Simulation summary

With strained cells' stresses (r2SCAN), we obtain for orthorhombic Na₂Se₃Si (space group Cmc2₁) a longitudinal modulus, as AMSET was given it of 39 GPa. With strained cells' stresses (r2SCAN+U), we obtain for orthorhombic O₅Sc₂Ti (space group Cmc2₁) a longitudinal modulus, as AMSET was given it of 269 GPa. With strained cells' stresses (r2SCAN+rVV10), we obtain for monoclinic I₄NaSb (space group P2/c) (temperature: 600, bands: hse06, carriers: holes, doping: 19) a longitudinal modulus, as AMSET was given it of 20 GPa. With strained cells' stresses (r2SCAN), we obtain for orthorhombic Cu₂GeSe₄Sr (space group Ama2) a longitudinal modulus, as AMSET was given it of 80 GPa. Calculations on orthorhombic indium monosulfide (space group Pnnm) (temperature: 300, carriers: holes, doping: 19) with strained cells' stresses (r2SCAN+rVV10) yield a longitudinal modulus, as AMSET was given it of 63 GPa. With strained cells' stresses (r2SCAN+rVV10), we obtain for monoclinic InSb₃Te₆ (space group P2₁/m) a longitudinal modulus, as AMSET was given it of 35 GPa. With strained cells' stresses (r2SCAN), we obtain for La4Bi2O9 (space group P1) a longitudinal modulus, as AMSET was given it of 89 GPa. With strained cells' stresses (r2SCAN), we obtain for stannite CdCu₂SiTe₄ (space group I4̄2m) a longitudinal modulus, as AMSET was given it of 85 GPa. With strained cells' stresses (r2SCAN+rVV10), we obtain for defect chalcopyrite HgIn₂Te₄ (space group I4̄) a longitudinal modulus, as AMSET was given it of 49 GPa. Calculations on orthorhombic Cl₂I₂Nb (space group Immm) with strained cells' stresses (r2SCAN+rVV10) yield a longitudinal modulus, as AMSET was given it of 35 GPa. Calculations on triclinic As₄Cu₂Mg₃O₁₆ (space group P1) with strained cells' stresses (r2SCAN+U) yield a longitudinal modulus, as AMSET was given it of 95 GPa. Calculations on CdSb-type zinc monoarsenide with strained cells' stresses (r2SCAN+rVV10) yield a longitudinal modulus, as AMSET was given it of 136 GPa.